Q: What does DFT-PBEsol give for trigonal lithium zirconium nitride (Li2ZrN2) (P-3m1, trigonal) (+1% strain applied along the [11-20] axis)?
A: The lowest optical phonon at the zone centre (negative if imaginary) is 202.6 cm⁻¹, the mean lattice thermal conductivity at 300 K is 12.76 W/(m K), the lattice thermal conductivity across the c axis at 300 K is 15.50 W/(m K), the lattice thermal conductivity along the c axis at 300 K is 7.289 W/(m K) and the mean lattice thermal conductivity at 300 K with a single isotope of each element is 13.07 W/(m K).